First-principles data

formula & case & theory & remark & binding energy relative to 2 separated H interstitials 5.4 Å deep in amorphous HfO$_2$ (positive for binding), with the Fermi level at the a-In$_2$O$_3$ VBM [eV] & binding energy relative to 2 separated H interstitials 5.4 Å deep in amorphous HfO$_2$ (positive for binding), with the Fermi level at the a-In$_2$O$_3$ midgap [eV] & E$_B$ (bound if positive) relative to 2 separate interstitial H atoms at 5.4 Å in a-HfO$_2$, for E$_F$ = E$_{CBM}$(a-In$_2$O$_3$) [eV] \\
\hline
V_O + 2 H near the a-HfO$_2$/a-In$_2$O$_3$ interface & a-HfO$_2$ side of interface 1, d = 1.0 Å & r2SCAN & one site in one model; a lower structure may be missing; the passivant doesn't stay bonded at the defect; not checked against measurements & 0.05 & 0.05 & 0.05 \\